PBEsol+D3 predicts that a neutral Ba vacancy (9-fold site) in Ba3InSe4Cl (space group I4/mcm) (36-atom cell) (remark: doubtful: the moment doesn't fit the electron count, so bands are partly filled on this k-mesh) has a total spin magnetic moment of the cell of 0.824 Bohr magnetons and a maximum local spin moment of 0.087 Bohr magnetons.
GGA-PBEsol gives a manganese substitutional on copper in Na$_{5}$CuO$_{2}$S (space group P4/mmm, No. 123) (1 in 4) a total spin magnetic moment of the cell of 4 Bohr magnetons and a maximum local spin moment of 3.730 Bohr magnetons.
DFT-LDA gives a mercury substitutional on gallium (site 3 of 4) in Ga$_{4}$Al$_{3}$N$_{5}$P$_{2}$ (space group Cm, No. 8) (1 in 8) (remark: doubtful) a total spin magnetic moment of the cell of 0.375 Bohr magnetons and a maximum local spin moment of 0.085 Bohr magnetons.
LDA+U predicts that a neutral Ag vacancy (5-fold site) in Ag2CuPO4 (space group P1) (32-atom cell) has a total spin magnetic moment of the cell of 1 Bohr magnetons and a maximum local spin moment of 0.328 Bohr magnetons.
HSE predicts that a tantalum substitutional on rhenium in double perovskite Ca$_{3}$ReO$_{6}$ (1 in 4) has a total spin magnetic moment of the cell of 2 Bohr magnetons and a maximum local spin moment of 0.519 Bohr magnetons.
TASK gives Br substituting for O (2-fold site) in YC3O6H3 (space group R3m) (1 in 12) a total spin magnetic moment of the cell of 1 Bohr magnetons and a maximum local spin moment of 0.425 Bohr magnetons.
GGA-PBEsol gives a neutral Cl vacancy (site 2 of 3) in TlZnCl3 (space group Cc) (30-atom cell) a total spin magnetic moment of the cell of 1 Bohr magnetons and a maximum local spin moment of 0.155 Bohr magnetons.
PBEsol+SOC predicts that gadolinium on the uranium site (Gd_U) in Cs2UBr6 (space group Fm-3m) (1/4 substitution) (remark: doubtful) has a total spin magnetic moment of the cell of 10.88 Bohr magnetons, a maximum local spin moment of 6.728 Bohr magnetons and a maximum absolute local orbital moment of 2.442 Bohr magnetons.
optB88-vdW predicts that an iridium substitutional on tantalum in wolframite-type GaTaO$_{4}$ (1 in 4) has a total spin magnetic moment of the cell of 2 Bohr magnetons and a maximum local spin moment of 1.039 Bohr magnetons.
GAM gives a phosphorus substitutional on oxygen (next to 1 Ni and 3 Ti) in NiTi$_{2}$O$_{5}$ (space group Cmcm, No. 63) (1 in 30) a total spin magnetic moment of the cell of 11 Bohr magnetons and a maximum local spin moment of 1.512 Bohr magnetons.
r2SCANh gives a molybdenum substitutional on tantalum in Mg$_{4}$AlTaO$_{8}$ (space group F$\bar{4}$3m, No. 216) (1 in 4) a total spin magnetic moment of the cell of 1 Bohr magnetons and a maximum local spin moment of 0.585 Bohr magnetons.
r2SCAN+D3(BJ) gives a neutral S-on-Ag antisite in BaLaAgS3 (space group P21/m) (24-atom cell) a total spin magnetic moment of the cell of 1 Bohr magnetons and a maximum local spin moment of 0.235 Bohr magnetons.
WC predicts that a vanadium substitutional on silicon in monoclinic Cu$_{2}$SiS$_{3}$ (25% V) has a total spin magnetic moment of the cell of 1 Bohr magnetons and a maximum local spin moment of 0.923 Bohr magnetons.
r²SCAN gives a neutral lithium interstitial defect in SrLa$_{2}$RuO$_{6}$ (space group R$\bar{3}$, No. 148) (30-atom cell) a total spin magnetic moment of the cell of 5 Bohr magnetons and a maximum local spin moment of 1.325 Bohr magnetons.
DFT-LDA predicts that substitutional cobalt on the zinc site in stannite CZGS (1/4 substitution) has a total spin magnetic moment of the cell of 3 Bohr magnetons and a maximum local spin moment of 2.068 Bohr magnetons.
r²SCAN gives substitutional zirconium in Co (space group Fm$\bar{3}$m, No. 225) (1 in 27) (remark: doubtful) a total spin magnetic moment of the cell of 44.78 Bohr magnetons.
r2SCAN+rVV10 predicts that a nitrogen substitutional on oxygen (3-fold site) in NaNiAsO$_{4}$ (space group R$\bar{3}$, No. 148) (1 in 24) (remark: doubtful: the run may have ended in a false, metastable or unconverged electronic or spin state) has a total spin magnetic moment of the cell of 13 Bohr magnetons and a maximum local spin moment of 1.766 Bohr magnetons.
GGA-PBEsol gives a ruthenium substitutional on iron in FeIr$_{7}$ (space group I4/mmm, No. 139) (1 in 4) (remark: doubtful) a total spin magnetic moment of the cell of 2.58 Bohr magnetons.
r²SCAN gives a neutral Ti vacancy (site 1 of 3) in Ti3CrAl2C2 (space group P3m1) (32-atom cell) (remark: doubtful) a total spin magnetic moment of the cell of 4.216 Bohr magnetons.
DFT-LDA gives a bismuth substitutional on tantalum (site 3 of 3) in Ta$_{3}$Nb$_{4}$N$_{7}$ (space group P3m1, No. 156) (16.7% Bi) a total spin magnetic moment of the cell of 0.002 Bohr magnetons and a maximum local spin moment of 0.001 Bohr magnetons.
rVV10 predicts that an arsenic substitutional on sulfur (2-fold site) in stibnite (Sb$_{2}$S$_{3}$) (1 in 24) has a total spin magnetic moment of the cell of 1 Bohr magnetons and a maximum local spin moment of 0.408 Bohr magnetons.
r²SCAN predicts that a tantalum substitutional on aluminum in rhombohedral LaAlO$_{3}$ (space group R$\bar{3}$c, No. 167) (1 in 8) has a total spin magnetic moment of the cell of 2 Bohr magnetons.
DD-RSH-CAM gives a neutral Cd vacancy (site 1 of 2) in Cd3ZnS4 (space group Amm2) (32-atom cell) a total spin magnetic moment of the cell of 2 Bohr magnetons and a maximum local spin moment of 0.359 Bohr magnetons.
vdW-DF2 gives a sodium substitutional on lithium in LiUO$_{3}$ (space group R3c, No. 161) (1 in 8) a total spin magnetic moment of the cell of 8 Bohr magnetons and a maximum local spin moment of 1.046 Bohr magnetons.